Calculations on AlVNb2O8 (Cm) (AFM, alternating (010) planes) with r2SCAN yield a density of 4.422 g/cm³ and a mean distance to the nearest neighbour of 1.879 Å.

Calculations on La3Hg3Sb4 (I-43d) with r2SCAN yield a density of 8.624 g/cm³, a mean distance to the nearest neighbour of 3.054 Å, a lattice constant a of 10.51 Å and a mean distance from the Hg site to its 8 nearest neighbours of 3.101 Å.

Calculations on Ca2RuBiO6 (C2/m) with r2SCAN yield a density of 5.963 g/cm³, a mean distance to the nearest neighbour of 2.074 Å, a lattice constant a of 9.748 Å, a lattice constant b of 5.761 Å, a lattice constant c of 5.754 Å and a β of the conventional cell of 123.1 °.

With HSE06, we obtain for Mg5Zn3S8 (Pm) a density of 2.759 g/cm³, a mean distance to the nearest neighbour of 2.390 Å, a lattice constant a of 6.840 Å, a lattice constant b of 3.940 Å, a lattice constant c of 13.03 Å and a β of the conventional cell of 100.1 °.